DFT results

formula, system, functional, remark, result
vapor-phase conversion of SnCl₄ and Ga(CH₃)₃ into Sn(CH₃)Cl₃ and Ga(CH₃)₂Cl by exchange of ligands, -, ωB97X-D3(BJ), -, reaction entropy at 298 K and 1 bar 16.2 J/(mol K); zero-point contribution to the reaction enthalpy 3.9 kJ/mol
amorphous In-Ga-Zn oxide (In:Ga:Zn = 1:3:6), "Ga atom (bonded to 5 O; 2.46 Å from the defect) at interstitial H (charge +1; as a hydroxyl; nearest metals Zn at 2.3 Å, Zn at 2.4 Å, Ga at 2.5 Å, Zn at 2.6 Å and Ga at 2.7 Å)", HSE06 on r2SCAN geometries, such values missed their lab check; a learned potential made the glass, quadrupole coupling C_Q of ⁷¹Ga 13.5 MHz